{"formula": "V_O in a-InGaZnO4 (cooling rate 270 K/ps)", "case": "168-atom model no. 8", "xc": "DD-PBE0 + transition-state theory with r²SCAN prefactors", "remark": "a learned potential made the glass; not checked against measurements; corrected for the glass's own relaxation", "trap-limited defect diffusivity at 100 °C as log10(D in cm²/s), EF at the CBM, trapping in charge state 0": -28.3, "trap-limited defect diffusivity at 200 °C as log10(D in cm²/s), EF at the CBM, trapping in charge state 0": -22.6, "trap-limited defect diffusivity at 300 °C as log10(D in cm²/s), EF at the CBM, trapping in charge state 0": -18.9, "trap-limited defect diffusivity at 400 °C as log10(D in cm²/s), EF at the CBM, trapping in charge state 0": -16.3}